Calculations on a surface Hf atom (bonded to 5 O, and to F of the adsorbate; 0.8 Å below the adsorbate-free surface's top heavy atom) beside intact adsorbed XeF2 on bare monoclinic-phase HfO2 (001) substrate (at a coverage of 0.95/nm²) with r2SCAN ΔSCF on r2SCAN+rVV10 geometries (remark: its lab check passed, but had no case like this; the surface is metastable, as it has a lower form; at best metastable, as a reacted form is lower; less sure for a transition metal in a compound) yield a Hf 4f7/2 binding energy shift relative to the substrate peak of 0.16 eV, an initial-state contribution to the substrate-referenced hafnium 4f7/2 binding-energy shift of 0.02 eV and a Hf 4f7/2 core-level shift from the substrate line (final-state part only) of 0.14 eV.